Compound, System, Functional, Remark, Result
shorted capacitor of wurtzite Al0.67Sc0.33N (0001) on Pt(111) and under Ti-ended TiN(111), "8 cation planes thick, ordered alloy with zigzag chains of the rarer cation, fcc Pt and rock-salt TiN strained to fit the film, abrupt single-domain model", LDA on r²SCAN+rVV10 geometries, not checked against measurements; the top electrode is strained by up to 5.6%, "ΦBn(P↑) − ΦBn(P↓), averaged over both interfaces 0.27 eV; energy difference between the two polarisation directions (upward minus downward) 3.02 J/m²"
polar tetragonal (P4mm) PbTiO₃(001) slab between the (001) faces of two short-circuited platinum electrodes, "16 cation planes thick, ending in TiO2 below and PbO above, fcc Pt strained to fit the film, abrupt single-domain model", LDA on r²SCAN+rVV10 geometries, "not checked against measurements; a band edge is near the Fermi level in r2SCAN+rVV10, so carriers may spill into the film", "ΦBn(P↑) − ΦBn(P↓), averaged over both interfaces 0.29 eV"